Simulation summary

At the DFT (r2SCAN) level, orthorhombic Sr5Sn3TeBr14 (Imm2, orthorhombic) shows a formation energy of -1.78 eV per atom.
According to r2SCAN+rVV10, rhombohedral TlIBr2 (R-3m, rhombohedral) has a formation energy of -0.49 eV per atom.